With r2SCAN, we obtain for KScTe₃Zn(130) (Cmcm) an E_surf of 0.29 J m⁻².